rev-vdW-DF2 run on the reaction SiH2CH3* → CH3* + SiH2* on Si-terminated tetragonal WSi2(112) finished: C-Si distance in the transition state (breaking bond) = 2.08 Å, magnitude of the transition state's imaginary frequency (rigid slab) = 149 cm-1, net Bader charge on the adsorbate in the transition state = -0.15 e, zero-point correction to the forward barrier = -0.03 eV
CCSD(T)//PBE0-D3(BJ) run on gas-phase reaction Ti(OH)(OMe)3 → Ti(OMe)3 + OH (remark: not checked against measurements) finished: bond dissociation enthalpy at 298 K = 439.6 kJ/mol
DFT (r2SCAN) run on Ga2O3 in the amorphous phase, O atom (neighbours Ga at 1.87 Å (which has 4 O), Ga at 1.90 Å (4 O), Ga at 1.92 Å (4 O); 2.81 Å from the defect) at an O vacancy (charge 0; the missing O was bonded to 3 Ga; nearest metals Ga at 1.5 Å, Ga at 1.6 Å, Ga at 2.2 Å, Ga at 3.4 Å and Ga at 3.5 Å) (remark: not checked against measurements; a learned potential made the glass; with the core hole its sign may differ) finished: initial-state O 1s binding-energy shift (relative to its element's mean in the defect-free film) = 0.79 eV, initial-state O 1s binding-energy shift (relative to the same atom without the defect) = 0.46 eV
PBEsol on HSE06 geometries run on SiO2 on Si(001) (model 3), regular Si-Si bond with added H (charge +1; 1.1 Å into the Si from the interface; nearest its centre are Si at 0.8 Å, H at 1.4 Å and Si at 1.8 Å) in a stack (remark: atoms' shifts narrowly missed their lab check; one small model of the interface; the named bond stays whole, and another breaks) finished: initial-state Si 2p binding-energy shift caused by the defect (one atom 3.6 Å from the defect's centre, the 2nd highest in value of 3 sorts there) = 0.36 eV, initial-state Si 2p binding-energy shift caused by the defect (one atom 3.6 Å from the defect's centre, the highest in value of 3 sorts there) = 1.58 eV, initial-state O 1s binding-energy shift caused by the defect (one atom 4.0 Å from the defect's centre) = 0.38 eV, initial-state Si 2p binding-energy shift caused by the defect (one atom 4.1 Å from the defect's centre) = 0.23 eV, initial-state Si 2p binding-energy shift caused by the defect (one atom 4.2 Å from the defect's centre) = 0.38 eV, initial-state Si 2p binding-energy shift caused by the defect (one atom 4.7 Å from the defect's centre) = 0.27 eV
transition-state theory on optB88-vdW//r2SCAN+rVV10 run on a-SiO2 with a surface OH coverage of 4.1 per nm², tetrakis(dimethylamido)hafnium adsorbed on a full inhibitor layer of HCOOH (bound by HCOOH + OH* → CHO2* + H2O; 4.1 per nm²), less one molecule per cell,, 1.45 nm² supercell, gas pressure 10 Pa (remark: not checked against measurements; one patch of a glass that a learned potential made; the slab has a lower form; with estimated vibrations) finished: log10 of the equilibrium fractional coverage by the intact molecule, ignoring reactions (250 °C) = -7.5
LAK on r2SCAN geometries run on amorphous In-Ga-Zn oxide (In:Ga:Zn = 1:3:6), H atom (of a hydroxyl; nearest O at 0.990 and 1.90 Å; its O has Zn at 2.00 Å (which has 4 O), Zn at 2.12 Å (5 O), Zn at 2.19 Å (5 O)) at interstitial H (charge +1; as a hydroxyl; nearest metals Zn at 2.4 Å, Zn at 2.5 Å, Zn at 2.6 Å, Zn at 2.8 Å and Zn at 2.9 Å) (remark: such values missed their lab check, which had only other elements; a learned potential made the glass; includes a lasting rearrangement of the glass) finished: quadrupole coupling C_Q of ²H = 0.222 MHz, field-gradient asymmetry η = 0.01
PBE0-D3(BJ)/SMD//B3LYP-D4 run on aqueous cleavage of the Ge-O bond of GeH(GeH3)2-OH (a cluster model of germanium) by HF2⁻, associative attack at 1 molar etchant, with 3 more water molecules included explicitly (remark: this method missed its lab check; the change with temperature is unreliable) finished: log10 of the Eyring rate per bond in s⁻¹ (80 °C, 1 mol/L of etchant) = 3.5
DFT (r2SCAN) run on Ga at the Σ9 (221)[1-10] symmetric tilt grain boundary in fcc Ag, most stable site, one solute atom per 0.76 nm² finished: shortest Ga-Ag distance from the solute = 2.63 Å, Bader charge of the Ga solute = 0.27 e, Voronoi volume of the Ga solute = 16.8 Å³
PBEsol ΔSCF on r2SCAN+rVV10 geometries run on (111) face of TiN with a full O adlayer, one-third H-capped, occupying the positions of the missing next N layer, Si atom (in C3H9Si; bonded to 3 C, and to O of the surface) of the adsorbed product of the step O-H* + SiMe3(NMe2) → O-SiMe3* + HNMe2, θ = 1.08 nm⁻² (remark: its lab check passed, but had no case like this; an idealized termination; the product may have lower forms; the hole is probably overscreened in this small cell) finished: core-level Si 2p3/2 binding energy (from the Fermi level, calibrated to one measured line) = 101.11 eV
hybrid DFT (HSE06) run on sapphire (aluminium oxide), copper on the aluminum site (Cu_Al), charge state -2, Cu relaxed off-center finished: on-site force constant of Cu (softest direction) = 2.9 eV/Å², on-site force constant of Cu (intermediate direction) = 12.9 eV/Å², on-site force constant of Cu (stiffest direction) = 12.9 eV/Å²
transition-state theory on rev-vdW-DF2//r2SCAN+rVV10 run on bare W(110), H2 adsorbed on a full inhibitor layer of trimethoxy(propyl)silane (bound by Si(nPr)(OMe)3 → SiC5H13O2* + CH2O* + ½ H2; 2.0 per nm²), 1.48 nm² cell (remark: r2SCAN+rVV10 missed its lab check on layers' densities and losses; the reference surface relaxed to a lower form) finished: log10 of the rate constant of molecular desorption in s⁻¹ (150 °C) = 12.0, log10 of the rate constant of molecular desorption in s⁻¹ (250 °C) = 12.0, log10 of the rate constant of molecular desorption in s⁻¹ (350 °C) = 11.9, log10 of the rate constant of molecular desorption in s⁻¹ (450 °C) = 11.8
scalar-relativistic r2SCAN run on Ge + Xe system (two neutral atoms in free space), lowest-lying electronic state obtained finished: highest occupied orbital energy (2.2 Å apart) = -3.99 eV, highest occupied orbital energy (2.4 Å apart) = -4.08 eV, highest occupied orbital energy (2.6 Å apart) = -4.17 eV, highest occupied orbital energy (2.8 Å apart) = -4.26 eV, highest occupied orbital energy (3 Å apart) = -4.35 eV
r2SCAN-D4//ωB97X-D3(BJ) run on gaseous Si(OtBu)3, name: tris(tert-butoxo)silicon (remark: not checked against measurements) finished: vertical ionization energy = 6.82 eV, adiabatic ionization energy = 5.44 eV, vertical electron affinity = 0.11 eV, adiabatic electron affinity = 1.08 eV, anion vertical detachment energy = 1.90 eV
harmonic transition-state theory on optB88-vdW//rev-vdW-DF2 run on reaction Ta(N(CH3)2)2(NH)* → Ta(N(CH3)2)(NH)* + N(CH3)2* on N-terminated ε-TaN(10-11) (remark: the same calculation in rev-vdW-DF2 missed its lab check on barriers) finished: log10 of the forward rate constant in s⁻¹ (200 °C) = 1.7, log10 of the forward rate constant in s⁻¹ (300 °C) = 3.7, log10 of the forward rate constant in s⁻¹ (400 °C) = 5.2, log10 of the backward rate constant in s⁻¹ (300 °C, per site at unit coverages) = 6.7
RPBE//rev-vdW-DF2 run on SiI2OCH(CH3)2* → CH3CH(CH3)O* + SiI2* on TiSi2(021) (C49, Si-term., a < c < b) (remark: not checked against measurements; an adsorbate has partly split) finished: reaction energy (each species adsorbed separately) = -0.22 eV
DFT (r2SCAN) run on amorphous In-Ga-Zn oxide (In:Ga:Zn = 2:1:1), O atom (bonded to 2 In and 1 Ga; 3.04 Å from the defect) at an O vacancy (charge 0; the missing O was bonded to 3 In and 1 Zn; nearest metals Zn at 1.7 Å, In at 1.8 Å, In at 2.2 Å, In at 2.6 Å and Zn at 3.5 Å) (remark: not checked against measurements; a learned potential made the glass; with the core hole its sign may differ) finished: initial-state O 1s binding-energy shift (relative to its element's mean in the defect-free film) = -0.11 eV, initial-state O 1s binding-energy shift (relative to the same atom without the defect) = 0.07 eV
LAK + Boltzmann transport with a constant mean free path run on epsilon-HfH2 [I4/mmm], r2SCAN structure (remark: the same calculation in r2SCAN missed its lab check) finished: apparent carrier density from the size of the mean Hall coefficient at 295 K = 1.57 ×10²² cm⁻³, Hall mobility at 295 K per nm of mean free path = 2.16 cm²/(V s)
r2SCAN+rVV10 run on a free-standing (110) film of 10 cation layers cut from rock salt (Fm-3m) MgO, 2×2 cell, with 3 H2O taken up on each face per 50 Å² cell (remark: not checked against measurements; sensitive to the arrangement of H) finished: magnitude of the difference between its faces' vacuum levels = 0.14 eV, change in ionisation energy from the bare film (from the bulk band edge, mean of both faces) = -0.06 eV
DFT (r2SCAN) run on InGaZnO4 in the amorphous phase, 13 O atoms (those within 4 Å of the defect) at interstitial H (charge -1; as H on metal; nearest metals Zn at 1.6 Å, Zn at 1.7 Å, Ga at 2.5 Å, Ga at 2.8 Å and In at 3.5 Å) (remark: not checked against measurements; a learned potential made the glass; usually not the lowest form at this charge; includes a lasting rearrangement of the glass; without the cell's charged background, about 0.2 eV higher per unit of positive charge) finished: mean initial-state O 1s binding-energy shift (relative to the same atoms without the defect) = -0.17 eV
r2SCAN+rVV10 run on a-TiO2 with a surface OH coverage of 4.1 per nm², bis(ethylcyclopentadienyl)ruthenium adsorbed on a full inhibitor layer of butanethiol (bound by BuSH + OH* → C4H9S* + H2O; 2.7 per nm²), less one molecule per cell,, in-plane cell area 1.46 nm² (remark: one patch of a glass that a learned potential made) finished: shortest distance from the molecule's H to the surface's Ti = 2.99 Å, height of the precursor's Ru above the undisturbed layer's top heavy atom = 1.4 Å, net Bader charge of the adsorbed molecule = 0.01 e
r2SCAN+rVV10//rev-vdW-DF2 run on atomic carbon adsorbed as a layer on Al/Ir-terminated IrAl(110), slab cell with a surface area of 1.02 nm² (remark: not checked against measurements) finished: mean formation energy per adsorbate (1.0 per nm², against CH4(g) and H2(g)) = 2.40 eV, mean formation energy per adsorbate (3.9 per nm², against CH4(g) and H2(g)) = 2.79 eV, mean formation energy per adsorbate (4.9 per nm², against CH4(g) and H2(g)) = 2.96 eV, mean formation energy per adsorbate (5.9 per nm², against CH4(g) and H2(g)) = 3.04 eV
HSE06+D3(BJ)//r2SCAN+rVV10 run on a 4-atom Cu cluster on monolayer MoSe2, lowest form found, unreacted with the surface (remark: the same calculation in r2SCAN+rVV10 missed its lab check) finished: binding energy per atom against isolated adatoms (positive if bound) = 0.63 eV, binding energy per atom against free atoms (positive if bound) = 2.01 eV, energy to split into adsorbed clusters of 2 and 2 atoms = 1.38 eV
DFT (r2SCAN) run on gallium(III) nitride (GaN) [P63mc, #186], ordered alloy with aluminum at a site fraction x = 1/2 on the gallium sublattice, hexagonal wurtzite, P3m1-symmetric GaAlN2 cell with no net charge, containing pure Al (0001) atomic layers, stretched along [0001], free of lateral and shear stress finished: shortest Ga-N distance (among the unstrained crystal's neighbours, at the highest stress) = 1.94 Å, longest Ga-N distance (among the unstrained crystal's neighbours, at the highest stress) = 2.31 Å, shortest Al-N distance (among the unstrained crystal's neighbours, at the highest stress) = 1.9 Å, longest Al-N distance (among the unstrained crystal's neighbours, at the highest stress) = 2.17 Å
RPBE//r2SCAN+rVV10 run on silicon (100)-(2×1) surface, dimer dangling bonds each saturated by one H, reaction Si-H* + Hf(NEtMe)4 → Si-Hf(NEtMe)3* + HNEtMe (ligand exchange on a hydrogen-ended surface), in-plane supercell area 1.18 nm² (remark: not checked against measurements; a lower path may exist) finished: overall barrier (largest rise from any state to a later one, desorption included) = 1.62 eV
DFT (r2SCAN) run on amorphous In-Ga-Zn oxide (In:Ga:Zn = 3:1:2), O atom (bonded to 1 In, 1 Ga and 1 Zn; 2.00 Å from the defect) at interstitial H (charge -1; as a hydroxyl; nearest metals Zn at 2.5 Å, Ga at 2.9 Å, In at 2.9 Å, Ga at 2.9 Å and In at 3.0 Å) (remark: not checked against measurements; a learned potential made the glass; it may ionize in a larger cell; metals trap two of the electrons, and in HSE06 such forms are almost never as stable as charge +1; without the cell's charged background, about 0.2 eV higher per unit of positive charge; with the core hole its sign may differ) finished: initial-state O 1s binding-energy shift (relative to its element's mean in the defect-free film) = -0.09 eV, initial-state O 1s binding-energy shift (relative to the same atom without the defect) = 0.34 eV
DFT (LDA) run on w-AlN:In with In at 8.33% of cation sites, (0001) film, -1% epitaxial strain, one Al44In4N48 SQS supercell (remark: the same calculation in HSE06 missed its lab check) finished: calculated band gap (counting any defect levels) = 3.74 eV
r2SCAN+rVV10//rev-vdW-DF2 run on P adatom on Co/Si-terminated CoSi2(110) (remark: the same calculation in rev-vdW-DF2 missed its lab check) finished: formation energy (against PH3(g) and H2(g)) = -1.25 eV
DFT (r2SCAN) run on a-In-Zn-O (cation ratio In:Zn = 1:3), O atom (bonded to 1 In and 3 Zn; 2.65 Å from the defect) at interstitial H (charge -1; as H on metal; nearest metals Zn at 1.7 Å, Zn at 1.8 Å, In at 2.7 Å, Zn at 2.7 Å and Zn at 2.9 Å) (remark: such values missed their lab check; a learned potential made the glass; usually not the lowest form at this charge) finished: quadrupole coupling C_Q of ¹⁷O = 1.71 MHz, field-gradient asymmetry η = 0.44
ωB97M-V//ωB97X-D3(BJ) run on dissociative ionization of gas-phase IF6 by electron impact to give IF5⁺ + F + 2e⁻ (remark: not checked against measurements) finished: thermochemical threshold energy at 0 K = 13.65 eV
r2SCAN+rVV10 run on 3-atom Mo cluster on hydroxylated monoclinic HfO2(-111), with 2.3 terminal OH and 2.3 bridging OH per nm², minimum-energy configuration found, non-reacted with the surface (remark: this method missed its lab check) finished: binding energy per atom against isolated adatoms (positive if bound) = 1.61 eV, energy to detach one atom as an isolated adatom = 2.43 eV, energy per atom relative to the bulk metal = 3.06 eV, binding energy per atom against free atoms (positive if bound) = 2.93 eV
RPBE run on HCl adsorbed on the clean Pd(111) surface, coverage 0.95 per nm², reacted: split into Cl (on Pd) and H (on Pd), 1 Cl-H bond opened finished: shortest bond from adsorbate Cl to surface Pd = 2.44 Å
CCSD(T)//PBE0-D3(BJ) run on gas-phase reaction Te(iPr)2 + HF → Te(iPr)F + C3H8 (remark: not checked against measurements; the barrier from the reactants' complex may be much higher) finished: activation enthalpy at 298 K (one step, from separated reactants) = 225.4 kJ/mol